Relaxed structures from a DFT study of Al(N(CH3)2)(Me-amd) adsorbed on Al/Cu-terminated η2-CuAl(001) (axes b < c < a)

They can include metastable forms and reference structures, such as a clean host or a free molecule. Learned potentials proposed many of the starting structures, and made any amorphous part.

A slab (Al73C6Cu66H15N3), relaxed in rev-vdW-DF2 with the first 96 atoms held:
163
Lattice="12.7364 0 0 -3.9308 11.6078 0 0 0 30" pbc="T T F"
Al 2.988 1.012 6
Al 9.356 1.012 6
Cu 0.957 2.48 6.026
Cu 7.325 2.48 6.026
Al 1.677 4.881 6
Al 8.045 4.881 6
Cu -0.354 6.35 6.026
Cu 6.015 6.35 6.026
Al 0.367 8.75 6
Al 6.735 8.75 6
Cu -1.664 10.219 6.026
Cu 4.704 10.219 6.026
Al 0.236 0.08 6.053
Al 6.604 0.08 6.053
Al -1.074 3.949 6.053
Al 5.294 3.949 6.053
Al -2.385 7.819 6.053
Al 3.984 7.819 6.053
Cu 3.058 3.192 7.314
Cu 9.426 3.192 7.314
Cu 1.748 7.061 7.314
Cu 8.116 7.061 7.314
Cu 0.438 10.931 7.314
Cu 6.806 10.931 7.314
Cu 5.284 1.789 7.399
Cu 11.652 1.789 7.399
Cu 3.973 5.659 7.399
Cu 10.341 5.659 7.399
Cu 2.663 9.528 7.399
Cu 9.031 9.528 7.399
Al 0.909 2.464 8.638
Al 7.277 2.464 8.638
Al -0.401 6.334 8.638
Al 5.967 6.334 8.638
Al -1.711 10.203 8.638
Al 4.657 10.203 8.638
Al 3.487 1.181 8.86
Al 9.855 1.181 8.86
Al 2.177 5.05 8.86
Al 8.545 5.05 8.86
Al 0.866 8.919 8.86
Al 7.235 8.919 8.86
Al 4.754 3.767 9.083
Al 11.123 3.767 9.083
Al 3.444 7.636 9.083
Al 9.812 7.636 9.083
Al 2.134 11.505 9.083
Al 8.502 11.505 9.083
Cu 1.69 0.572 10.321
Cu 8.059 0.572 10.321
Cu 0.38 4.442 10.321
Cu 6.748 4.442 10.321
Cu -0.93 8.311 10.321
Cu 5.438 8.311 10.321
Cu 2.605 3.039 10.406
Cu 8.974 3.039 10.406
Cu 1.295 6.908 10.406
Cu 7.663 6.908 10.406
Cu -0.015 10.777 10.406
Cu 6.353 10.777 10.406
Al 3.986 1.35 11.72
Al 10.354 1.35 11.72
Al 0.37 2.282 11.668
Al 6.738 2.282 11.668
Cu 4.707 3.75 11.694
Cu 11.075 3.75 11.694
Al 2.676 5.219 11.72
Al 9.044 5.219 11.72
Al -0.941 6.151 11.668
Al 5.427 6.151 11.668
Cu 3.397 7.62 11.694
Cu 9.765 7.62 11.694
Al 1.366 9.088 11.72
Al 7.734 9.088 11.72
Al -2.251 10.02 11.668
Al 4.117 10.02 11.668
Cu 2.086 11.489 11.694
Cu 8.455 11.489 11.694
Cu 1.75 0.593 12.982
Cu 8.119 0.593 12.982
Cu 0.44 4.462 12.982
Cu 6.808 4.462 12.982
Cu -0.87 8.331 12.982
Cu 5.498 8.331 12.982
Cu 2.666 3.059 13.067
Cu 9.034 3.059 13.067
Cu 1.355 6.928 13.067
Cu 7.723 6.928 13.067
Cu 0.045 10.798 13.067
Cu 6.413 10.798 13.067
Al 4.659 3.734 14.305
Al 11.028 3.734 14.305
Al 3.349 7.604 14.305
Al 9.717 7.604 14.305
Al 2.039 11.473 14.305
Al 8.407 11.473 14.305
Al 0.847 2.439 14.546
Al -0.456 6.315 14.538
Al 5.893 6.319 14.522
Al -1.766 10.187 14.536
Al 4.625 10.215 14.622
Al 3.439 1.164 14.743
Al 7.283 2.427 14.652
Al 8.488 5.081 14.739
Al 7.197 8.881 14.734
Al 9.8 1.145 14.764
Al 2.111 5.025 14.779
Al 0.821 8.907 14.76
Cu 5.438 1.797 16.089
Cu 11.792 1.835 16.078
Cu 6.282 4.303 16.109
Cu 4.122 5.719 16.072
Cu 10.502 5.712 16.056
Cu -1.396 8.156 16.137
Cu 2.797 9.611 16.133
Cu 9.194 9.582 16.053
Cu 1.196 0.409 16.16
Cu -0.104 4.276 16.171
Cu 4.964 8.181 16.157
Cu 7.568 0.36 16.274
Al 3.988 3.502 17.115
Al 10.29 3.48 17.117
Al 2.64 7.373 17.096
Cu 3.293 1.14 17.223
Al 9.092 7.401 17.165
Cu 7.106 8.85 17.22
Al 7.708 11.218 17.15
Cu 9.685 1.067 17.266
Al 1.305 2.603 17.32
Cu 2.006 4.99 17.297
Cu 8.405 5.054 17.25
Al -0.006 6.471 17.318
Al 6.412 6.488 17.256
Cu 0.685 8.859 17.257
Al -1.258 10.363 17.277
Al 1.384 11.271 17.487
Al 7.575 2.791 17.551
Al 5.045 10.195 17.65
Al 7.65 0.718 18.902
H 4.447 7.782 19.216
N 1.977 11.571 19.395
H 5.167 1.952 19.594
H 2.368 9.494 19.639
N 4.893 9.791 19.621
C 4.866 8.386 20.034
C 5.122 0.991 20.124
H 4.065 0.681 20.201
H 5.871 7.981 20.247
C 1.914 10.325 20.19
N 8.826 0.356 20.363
H 0.861 10.066 20.394
C 5.234 10.687 20.56
H 9.11 2.394 20.698
H 4.227 8.243 20.922
H 5.526 1.128 21.144
C 9.404 1.439 21.157
H 10.505 1.402 21.17
H 2.436 10.452 21.158
H 6.889 9.692 21.492
C 5.986 10.25 21.786
H 9.032 1.434 22.195
H 5.371 9.567 22.391
H 6.28 11.094 22.416

A slab (Al73C6Cu66H15N3), relaxed in rev-vdW-DF2 with the first 96 atoms held:
163
Lattice="12.7364 0 0 -3.9308 11.6078 0 0 0 30" pbc="T T F"
Al 2.988 1.012 6
Al 9.356 1.012 6
Cu 0.957 2.48 6.026
Cu 7.325 2.48 6.026
Al 1.677 4.881 6
Al 8.045 4.881 6
Cu -0.354 6.35 6.026
Cu 6.015 6.35 6.026
Al 0.367 8.75 6
Al 6.735 8.75 6
Cu -1.664 10.219 6.026
Cu 4.704 10.219 6.026
Al 0.236 0.08 6.053
Al 6.604 0.08 6.053
Al -1.074 3.949 6.053
Al 5.294 3.949 6.053
Al -2.385 7.819 6.053
Al 3.984 7.819 6.053
Cu 3.058 3.192 7.314
Cu 9.426 3.192 7.314
Cu 1.748 7.061 7.314
Cu 8.116 7.061 7.314
Cu 0.438 10.931 7.314
Cu 6.806 10.931 7.314
Cu 5.284 1.789 7.399
Cu 11.652 1.789 7.399
Cu 3.973 5.659 7.399
Cu 10.341 5.659 7.399
Cu 2.663 9.528 7.399
Cu 9.031 9.528 7.399
Al 0.909 2.464 8.638
Al 7.277 2.464 8.638
Al -0.401 6.334 8.638
Al 5.967 6.334 8.638
Al -1.711 10.203 8.638
Al 4.657 10.203 8.638
Al 3.487 1.181 8.86
Al 9.855 1.181 8.86
Al 2.177 5.05 8.86
Al 8.545 5.05 8.86
Al 0.866 8.919 8.86
Al 7.235 8.919 8.86
Al 4.754 3.767 9.083
Al 11.123 3.767 9.083
Al 3.444 7.636 9.083
Al 9.812 7.636 9.083
Al 2.134 11.505 9.083
Al 8.502 11.505 9.083
Cu 1.69 0.572 10.321
Cu 8.059 0.572 10.321
Cu 0.38 4.442 10.321
Cu 6.748 4.442 10.321
Cu -0.93 8.311 10.321
Cu 5.438 8.311 10.321
Cu 2.605 3.039 10.406
Cu 8.974 3.039 10.406
Cu 1.295 6.908 10.406
Cu 7.663 6.908 10.406
Cu -0.015 10.777 10.406
Cu 6.353 10.777 10.406
Al 3.986 1.35 11.72
Al 10.354 1.35 11.72
Al 0.37 2.282 11.668
Al 6.738 2.282 11.668
Cu 4.707 3.75 11.694
Cu 11.075 3.75 11.694
Al 2.676 5.219 11.72
Al 9.044 5.219 11.72
Al -0.941 6.151 11.668
Al 5.427 6.151 11.668
Cu 3.397 7.62 11.694
Cu 9.765 7.62 11.694
Al 1.366 9.088 11.72
Al 7.734 9.088 11.72
Al -2.251 10.02 11.668
Al 4.117 10.02 11.668
Cu 2.086 11.489 11.694
Cu 8.455 11.489 11.694
Cu 1.75 0.593 12.982
Cu 8.119 0.593 12.982
Cu 0.44 4.462 12.982
Cu 6.808 4.462 12.982
Cu -0.87 8.331 12.982
Cu 5.498 8.331 12.982
Cu 2.666 3.059 13.067
Cu 9.034 3.059 13.067
Cu 1.355 6.928 13.067
Cu 7.723 6.928 13.067
Cu 0.045 10.798 13.067
Cu 6.413 10.798 13.067
Al 4.659 3.734 14.305
Al 11.028 3.734 14.305
Al 3.349 7.604 14.305
Al 9.717 7.604 14.305
Al 2.039 11.473 14.305
Al 8.407 11.473 14.305
Al 7.205 2.44 14.549
Al 4.602 10.182 14.538
Al 0.846 2.442 14.555
Al -0.408 6.28 14.572
Al 5.898 6.31 14.552
Al -1.748 10.241 14.572
Al 0.864 8.918 14.696
Al 3.417 1.192 14.782
Al 9.787 1.162 14.778
Al 2.126 4.999 14.784
Al 8.48 5.031 14.764
Al 7.175 8.891 14.763
Cu -1.322 8.177 15.935
Cu 10.479 5.745 16.033
Cu 9.196 9.543 16.033
Cu 2.838 9.583 16.04
Cu 5.427 1.829 16.101
Cu 11.804 1.841 16.073
Cu 4.109 5.715 16.096
Cu 1.218 0.37 16.224
Cu 7.583 0.412 16.194
Cu -0.118 4.314 16.225
Cu 6.271 4.292 16.192
Cu 4.978 8.139 16.189
Al 3.933 3.491 17.131
Al 10.368 3.53 17.146
Al 7.762 11.233 17.149
Al 2.624 7.377 17.175
Cu 0.732 8.869 17.161
Al 1.32 11.203 17.173
Cu 3.297 1.053 17.304
Cu 9.706 1.129 17.293
Al 1.313 2.601 17.323
Al 7.718 2.632 17.311
Cu 1.947 5.037 17.306
Cu 8.426 5.035 17.276
Al 6.507 6.516 17.282
Cu 7.134 8.859 17.275
Al 5.11 10.336 17.303
Al -0.21 6.535 17.518
Al 9.329 7.472 17.492
Al -1.436 10.156 17.515
C -2.329 7.837 19.229
N -1.017 7.012 19.275
N -1.787 9.289 19.273
Al 0.064 8.646 19.445
H -1.69 5.089 19.938
H 2.776 9.554 19.897
H -3.491 10.408 19.932
H 0.043 5.432 20.163
C -0.963 5.876 20.215
C -2.436 10.225 20.21
H -1.907 11.19 20.157
H 9.179 6.491 20.389
C 9.519 7.537 20.429
H 8.614 8.161 20.387
N 1.031 8.973 20.926
C 2.407 9.432 20.928
H -1.148 6.171 21.258
H -2.404 9.881 21.255
H 10.003 7.702 21.409
H 3.079 8.716 21.444
H 2.515 10.409 21.442
H -0.537 8.45 22.244
C 0.508 8.799 22.267
H 1.092 8.054 22.846
H 0.528 9.746 22.846

A slab (Al73C6Cu66H15N3), relaxed in rev-vdW-DF2 with the first 96 atoms held:
163
Lattice="12.7364 0 0 -3.9308 11.6078 0 0 0 30" pbc="T T F"
Al 2.988 1.012 6
Al 9.356 1.012 6
Cu 0.957 2.48 6.026
Cu 7.325 2.48 6.026
Al 1.677 4.881 6
Al 8.045 4.881 6
Cu -0.354 6.35 6.026
Cu 6.015 6.35 6.026
Al 0.367 8.75 6
Al 6.735 8.75 6
Cu -1.664 10.219 6.026
Cu 4.704 10.219 6.026
Al 0.236 0.08 6.053
Al 6.604 0.08 6.053
Al -1.074 3.949 6.053
Al 5.294 3.949 6.053
Al -2.385 7.819 6.053
Al 3.984 7.819 6.053
Cu 3.058 3.192 7.314
Cu 9.426 3.192 7.314
Cu 1.748 7.061 7.314
Cu 8.116 7.061 7.314
Cu 0.438 10.931 7.314
Cu 6.806 10.931 7.314
Cu 5.284 1.789 7.399
Cu 11.652 1.789 7.399
Cu 3.973 5.659 7.399
Cu 10.341 5.659 7.399
Cu 2.663 9.528 7.399
Cu 9.031 9.528 7.399
Al 0.909 2.464 8.638
Al 7.277 2.464 8.638
Al -0.401 6.334 8.638
Al 5.967 6.334 8.638
Al -1.711 10.203 8.638
Al 4.657 10.203 8.638
Al 3.487 1.181 8.86
Al 9.855 1.181 8.86
Al 2.177 5.05 8.86
Al 8.545 5.05 8.86
Al 0.866 8.919 8.86
Al 7.235 8.919 8.86
Al 4.754 3.767 9.083
Al 11.123 3.767 9.083
Al 3.444 7.636 9.083
Al 9.812 7.636 9.083
Al 2.134 11.505 9.083
Al 8.502 11.505 9.083
Cu 1.69 0.572 10.321
Cu 8.059 0.572 10.321
Cu 0.38 4.442 10.321
Cu 6.748 4.442 10.321
Cu -0.93 8.311 10.321
Cu 5.438 8.311 10.321
Cu 2.605 3.039 10.406
Cu 8.974 3.039 10.406
Cu 1.295 6.908 10.406
Cu 7.663 6.908 10.406
Cu -0.015 10.777 10.406
Cu 6.353 10.777 10.406
Al 3.986 1.35 11.72
Al 10.354 1.35 11.72
Al 0.37 2.282 11.668
Al 6.738 2.282 11.668
Cu 4.707 3.75 11.694
Cu 11.075 3.75 11.694
Al 2.676 5.219 11.72
Al 9.044 5.219 11.72
Al -0.941 6.151 11.668
Al 5.427 6.151 11.668
Cu 3.397 7.62 11.694
Cu 9.765 7.62 11.694
Al 1.366 9.088 11.72
Al 7.734 9.088 11.72
Al -2.251 10.02 11.668
Al 4.117 10.02 11.668
Cu 2.086 11.489 11.694
Cu 8.455 11.489 11.694
Cu 1.75 0.593 12.982
Cu 8.119 0.593 12.982
Cu 0.44 4.462 12.982
Cu 6.808 4.462 12.982
Cu -0.87 8.331 12.982
Cu 5.498 8.331 12.982
Cu 2.666 3.059 13.067
Cu 9.034 3.059 13.067
Cu 1.355 6.928 13.067
Cu 7.723 6.928 13.067
Cu 0.045 10.798 13.067
Cu 6.413 10.798 13.067
Al 4.659 3.734 14.305
Al 11.028 3.734 14.305
Al 3.349 7.604 14.305
Al 9.717 7.604 14.305
Al 2.039 11.473 14.305
Al 8.407 11.473 14.305
Al 7.218 2.442 14.545
Al -1.792 10.179 14.522
Al 0.852 2.45 14.556
Al -0.427 6.302 14.583
Al 5.911 6.315 14.557
Al 4.603 10.182 14.55
Al 3.415 1.155 14.787
Al 9.784 1.161 14.784
Al 2.131 5.008 14.755
Al 8.486 5.027 14.776
Al 0.797 8.927 14.763
Al 7.171 8.898 14.782
Cu 5.43 1.843 16.069
Cu 11.8 1.835 16.075
Cu 4.119 5.716 16.08
Cu 10.504 5.706 16.096
Cu 2.811 9.582 16.054
Cu 9.193 9.584 16.094
Cu 1.214 0.418 16.183
Cu 7.587 0.412 16.174
Cu -0.106 4.284 16.208
Cu 6.267 4.278 16.169
Cu -1.399 8.111 16.154
Cu 4.943 8.148 16.192
Al 3.978 3.508 17.145
Al 10.342 3.494 17.145
Al 2.614 7.362 17.146
Al 8.991 7.359 17.074
Al 7.717 11.241 17.145
Al 1.389 11.258 17.174
Cu 3.333 1.127 17.315
Cu 9.686 1.121 17.306
Al 1.329 2.608 17.335
Al 7.684 2.6 17.327
Cu 2.005 4.994 17.251
Cu 8.366 4.983 17.284
Al 6.361 6.465 17.34
Cu 0.709 8.873 17.252
Cu 7.054 8.863 17.296
Al 5.056 10.341 17.338
Al -1.259 10.357 17.256
Al -0.062 6.403 17.55
Al -0.168 8.579 19.401
N -0.427 6.651 19.542
H 10.182 6.743 19.494
H 9.272 9.431 19.847
H 10.837 5.156 19.945
H 1.621 6.318 20.028
C -1.75 6.245 20.056
H 0.563 4.914 20.297
H -2.964 11.071 20.301
C 0.622 6.014 20.374
N -1.474 9.554 20.454
C -2.848 10.001 20.555
H 2.762 9.371 20.765
N 0.689 9.483 20.871
H 2.153 11.036 20.864
H -1.851 6.512 21.123
C -0.463 10.12 21.133
C 1.993 10.005 21.227
H 3.328 0.626 21.288
H 0.504 6.309 21.432
H -3.257 9.837 21.568
C -0.593 11.357 21.959
H 2.156 9.992 22.318
H -1.537 11.36 22.518
H 0.245 11.467 22.657

A slab (Al73C6Cu66H15N3), relaxed in rev-vdW-DF2 with the first 96 atoms held:
163
Lattice="12.7364 0 0 -3.9308 11.6078 0 0 0 30" pbc="T T F"
Al 2.988 1.012 6
Al 9.356 1.012 6
Cu 0.957 2.48 6.026
Cu 7.325 2.48 6.026
Al 1.677 4.881 6
Al 8.045 4.881 6
Cu -0.354 6.35 6.026
Cu 6.015 6.35 6.026
Al 0.367 8.75 6
Al 6.735 8.75 6
Cu -1.664 10.219 6.026
Cu 4.704 10.219 6.026
Al 0.236 0.08 6.053
Al 6.604 0.08 6.053
Al -1.074 3.949 6.053
Al 5.294 3.949 6.053
Al -2.385 7.819 6.053
Al 3.984 7.819 6.053
Cu 3.058 3.192 7.314
Cu 9.426 3.192 7.314
Cu 1.748 7.061 7.314
Cu 8.116 7.061 7.314
Cu 0.438 10.931 7.314
Cu 6.806 10.931 7.314
Cu 5.284 1.789 7.399
Cu 11.652 1.789 7.399
Cu 3.973 5.659 7.399
Cu 10.341 5.659 7.399
Cu 2.663 9.528 7.399
Cu 9.031 9.528 7.399
Al 0.909 2.464 8.638
Al 7.277 2.464 8.638
Al -0.401 6.334 8.638
Al 5.967 6.334 8.638
Al -1.711 10.203 8.638
Al 4.657 10.203 8.638
Al 3.487 1.181 8.86
Al 9.855 1.181 8.86
Al 2.177 5.05 8.86
Al 8.545 5.05 8.86
Al 0.866 8.919 8.86
Al 7.235 8.919 8.86
Al 4.754 3.767 9.083
Al 11.123 3.767 9.083
Al 3.444 7.636 9.083
Al 9.812 7.636 9.083
Al 2.134 11.505 9.083
Al 8.502 11.505 9.083
Cu 1.69 0.572 10.321
Cu 8.059 0.572 10.321
Cu 0.38 4.442 10.321
Cu 6.748 4.442 10.321
Cu -0.93 8.311 10.321
Cu 5.438 8.311 10.321
Cu 2.605 3.039 10.406
Cu 8.974 3.039 10.406
Cu 1.295 6.908 10.406
Cu 7.663 6.908 10.406
Cu -0.015 10.777 10.406
Cu 6.353 10.777 10.406
Al 3.986 1.35 11.72
Al 10.354 1.35 11.72
Al 0.37 2.282 11.668
Al 6.738 2.282 11.668
Cu 4.707 3.75 11.694
Cu 11.075 3.75 11.694
Al 2.676 5.219 11.72
Al 9.044 5.219 11.72
Al -0.941 6.151 11.668
Al 5.427 6.151 11.668
Cu 3.397 7.62 11.694
Cu 9.765 7.62 11.694
Al 1.366 9.088 11.72
Al 7.734 9.088 11.72
Al -2.251 10.02 11.668
Al 4.117 10.02 11.668
Cu 2.086 11.489 11.694
Cu 8.455 11.489 11.694
Cu 1.75 0.593 12.982
Cu 8.119 0.593 12.982
Cu 0.44 4.462 12.982
Cu 6.808 4.462 12.982
Cu -0.87 8.331 12.982
Cu 5.498 8.331 12.982
Cu 2.666 3.059 13.067
Cu 9.034 3.059 13.067
Cu 1.355 6.928 13.067
Cu 7.723 6.928 13.067
Cu 0.045 10.798 13.067
Cu 6.413 10.798 13.067
Al 4.659 3.734 14.305
Al 11.028 3.734 14.305
Al 3.349 7.604 14.305
Al 9.717 7.604 14.305
Al 2.039 11.473 14.305
Al 8.407 11.473 14.305
Al 0.855 2.444 14.54
Al -0.473 6.31 14.549
Al 7.241 2.5 14.571
Al 5.904 6.311 14.555
Al -1.779 10.179 14.552
Al 4.649 10.152 14.571
Al 9.852 1.179 14.695
Al 3.427 1.152 14.763
Al 2.109 5.032 14.778
Al 8.476 5.061 14.783
Al 0.801 8.9 14.764
Al 7.184 8.869 14.785
Cu 7.667 0.439 15.939
Cu 5.447 1.804 16.033
Cu 11.825 1.844 16.044
Cu 2.8 9.615 16.032
Cu 4.126 5.71 16.074
Cu 10.485 5.7 16.101
Cu 9.168 9.584 16.096
Cu 1.232 0.401 16.185
Cu 6.277 4.241 16.221
Cu -0.093 4.282 16.191
Cu -1.407 8.162 16.193
Cu 4.942 8.182 16.222
Al 4.012 3.494 17.146
Al 2.69 7.399 17.145
Al 8.993 7.361 17.134
Cu 9.72 1.131 17.167
Al 10.315 3.47 17.173
Al 7.688 11.247 17.173
Cu 3.386 1.121 17.277
Al 1.359 2.597 17.307
Cu 8.356 4.923 17.308
Cu 2.027 4.998 17.293
Al 0.04 6.501 17.311
Al 6.372 6.47 17.323
Cu 0.748 8.904 17.277
Cu 7.007 8.906 17.309
Al -1.172 10.385 17.284
Al 7.55 2.423 17.505
Al 4.851 10.399 17.507
Al 1.646 11.34 17.494
C 6.659 0.097 19.231
N 7.195 1.56 19.268
N 4.045 10.872 19.268
Al 9.014 0.899 19.454
H 5.458 2.615 19.941
H 3.325 8.98 19.965
H 7.003 3.476 20.11
H 5.074 9.252 20.122
C 6.526 2.488 20.201
C 4.09 9.739 20.212
H 4.879 0.419 20.409
H 1.519 10.362 20.41
C 1.857 11.408 20.444
N 9.949 1.209 20.968
H 6.915 10.902 20.97
H 12.011 0.643 21.052
H 11.137 2.981 21.131
H 9.372 3.238 21.102
H 6.599 2.167 21.251
H 3.958 10.05 21.259
C 11.005 0.303 21.384
H 2.357 11.579 21.413
C 10.162 2.558 21.459
H 11.042 0.209 22.487
H 10.152 2.588 22.567
